Computed values

formula & system & functional & remark & equilibrium charge state with E$_F$ = E$_{VBM}$ of Al$_{0.25}$Ga$_{0.75}$N [e] & stable charge q at the Al$_{0.25}$Ga$_{0.75}$N conduction-band edge Fermi level position [e] \\
\hline
interstitial H near the Al$_2$O$_3$/Al$_{0.25}$Ga$_{0.75}$N(0001) interface & 5.0 Å into the Al0.25Ga0.75N from interface 2, the N face, (000-1), of Al0.25Ga0.75N against Al2O3, bonded to 1 N at charge +1, bonded to 1 Al + 2 Ga at charge -1 & r²SCAN & one site in one model; shallow levels aren't counted & 1 & -1 \\
interstitial hydrogen near the interfaces of Si$_3$N$_4$ with the two polar faces of Al$_{0.25}$Ga$_{0.75}$N & Si$_3$N$_4$ side of interface 2 between N-polar Al$_{0.25}$Ga$_{0.75}$N(000$\bar{1}$) and amorphous Si$_3$N$_4$, depth 5.7 Å, coordinated by 1 N in the +1 charge state and 1 Si in the -1 state & r²SCAN & one site in one model; shallow levels aren't counted; the defect moves or rebonds away from this site; its depth differs with its charge & 1 & -1 \\
Al_Si defect near the interface of SiO$_2$ with the polar faces of Al$_{0.25}$Ga$_{0.75}$N & a-SiO$_2$/Al$_{0.25}$Ga$_{0.75}$N(000$\bar{1}$) N-face, interface 2, 5.7 Å into the a-SiO$_2$, site bonded to 4 O & HSE06 & one site in one model; shallow levels aren't counted; includes a wider rearrangement of the stack & 2 & -1 \\